According to r²SCAN, SnSi2O6 in C222 (C222 order with 33% unlike pairs) has a total energy minus that of the C222 configuration in which 67% of pairs are unlike of 21.15 meV atom⁻¹.